Simulation summary

Interstitial O in Sn(SeO3)2 (P21/c) was studied in HSE06, where its transition level ε(0/2+) measured from the VBM equals 0.28 eV, its transition level ε(0/2+) measured down from the CBM equals 4.67 eV, its transition level ε(2-/0) measured from the VBM equals 3.62 eV and its transition level ε(2-/0) measured down from the CBM equals 1.33 eV.
A (001)-oriented surface of Ba3Se4I2 (C2/c) (outermost layer half a plane of Se, subsurface I) was studied in r2SCAN+rVV10, where its shift of the outer Se atoms toward the vacuum, relative to the slab midplane equals -0.49 Å.
Within r2SCAN, a random alloy of V0.5Ti0.5N (Fm-3m) is found to have an average V–N nearest-neighbor distance of 2.11 Å and an average Ti–N nearest-neighbor distance of 2.10 Å.
Within r2SCAN with HSE06 band edges, a tin atom occupying a bismuth lattice site in Ca2BiGaO6 (P21/c) (remark: further charges may be stable) is found to have a no. of unpaired e⁻ (charge +1) of 0.00, a no. of unpaired e⁻ (charge 0) of 1 and a no. of unpaired e⁻ (charge -1) of 0.00.
Within r2SCAN+rVV10 with HSE06 band edges, a magnesium atom occupying an indium lattice site in Cu2InAlTe4 (I-4) (in the growth limit that most favours this defect) is found to have a formation energy with the Fermi level at midgap of -0.10 eV.
Within r2SCAN, MnV5O12 (C2) is found to have a shortest V–O bond length of 1.65 Å and a shortest Mn–O bond length of 2.03 Å.
N on Se's site in Mg2ZnSe2S (Cmc21) was studied in r2SCAN with HSE06 band edges (remark: further charges may be stable), where its no. of unpaired e⁻ (charge 0) equals 1 and its no. of unpaired e⁻ (charge -1) equals 0.00.
Within r2SCAN+rVV10, a (100)-oriented surface of In4Se (I4/m) (outermost layer half a plane of Se, subsurface In) is found to have a WF of 4.31 eV.